Calculated properties

GFN1-xTB (tight binding) gives TaNb3S8 (space group Imm2, No. 44) (under 3 GPa) a density of states within about 0.4 eV of the Fermi level of 0.905 states/eV per atom.

AM05 predicts that CrGa (space group Pm-3m, No. 221) (+1.6% axial strain in the [111] direction) has a density of states within about 0.4 eV of the Fermi level of 0.935 states/eV per atom and a largest spin moment on one atom of 2.858 μB.

HISS gives AgAuCu3In (space group P-3m1, No. 164) (P-3m1-type order, 100% pairs of dissimilar atoms) a density of states within about 0.4 eV of the Fermi level of 0.231 states/eV per atom.

HSE06+D3(BJ) gives C12H8N2Te4 (space group P-1, No. 2) ((001) in-plane biaxial strain of +1%) a density of states within about 0.4 eV of the Fermi level of 0.072 states/eV per atom, an energy relative to the unstrained cell of 0.195 meV/atom and a mean in-plane stress, positive in tension of 0.309 GPa.